DFT results

formula & symmetry & method & elastic constant C$_{11}$ [GPa] & elastic constant C$_{12}$ [GPa] & elastic constant C$_{13}$ [GPa] & elastic constant C$_{33}$ [GPa] & elastic constant C$_{44}$ [GPa] & elastic constant C$_{14}$ [GPa] \\
\hline
Gd1 La1 O2 & R$\bar{3}$m, No. 166 & DFT-r2SCAN & 248 & 72.3 & 79.6 & 170 & 90.2 & 12.4 \\